First-principles data

We ran PBEsol+D3(BJ) on the (100) surface of AlP<sub>3</sub>Si (#62) (8.8 Å thick layer) (remark: doubtful: the cells may differ in a second way, such as a distortion that only some of them made, so their differences needn't come from the stated change) and found that its ionization potential (IP) is 4.85 eV.
We ran DFT (PBEsol) on the (100) surface of RaSr<sub>2</sub>F<sub>6</sub> (radium strontium fluoride) (#139) (8.4 Å thick layer) and found that its ionization potential (IP) is 6.48 eV.
We ran r²SCAN+D4 on a 2D sheet of SeTe<sub>2</sub> (#160) (1 ML) (remark: doubtful) and found that its ionization potential (IP) is 5.85 eV.
We ran r²SCAN+D3(BJ) on a 2D sheet of Cu<sub>2</sub>SnBr<sub>6</sub> (copper tin bromide) (#148) (layer count 3) and found that its ionization potential (IP) is 5.97 eV.
When the (0001) surface of YBiO<sub>3</sub> (yttrium bismuth oxide) (#148) (9.8 Å thick layer) is calculated with MS1, the ionization potential (IP) is 6.19 eV.
When the (11-20) surface of RbScS<sub>2</sub> (rubidium scandium sulfide) (#166) (9.5 Å thick layer) is calculated with r²SCAN+D3(BJ)-ATM, the ionization potential (IP) is 4.41 eV.
We ran LAK on the (010) surface of Pb<sub>2</sub>Cd<sub>2</sub>SnSe<sub>5</sub> (lead cadmium tin selenide) (#166) (8.4 Å thick layer) and found that its ionization potential (IP) is 4.83 eV.
When the (100) surface of RbBaBr<sub>3</sub> (rubidium barium bromide) (#59) (4.9 Å thick layer) is calculated with HSE06 hybrid DFT, the ionization potential (IP) is 7.23 eV.
When the (100) surface of ordered Ga<sub>0.8</sub>Al<sub>0.2</sub>As (#82) (13.5 Å thick layer) is calculated with DFT (PBEsol), the ionization potential (IP) is 4.53 eV.
We ran DFT-LDA on the (11-20) surface of InBiTe<sub>2</sub> (indium bismuth telluride) (#166) (9.0 Å thick layer) and found that its ionization potential (IP) is 4.42 eV.
We ran r²SCAN+D3(BJ)-ATM on the (100) surface of SrMg2O3 (Immm) (10.0 Å film) and found that its ionization potential (IP) is 4.66 eV.
We ran DFT (PBEsol) on the (010) surface of ordered In<sub>0.5</sub>Al<sub>0.5</sub>N (#33) (16.6 Å thick layer) and found that its ionization potential (IP) is 5.66 eV.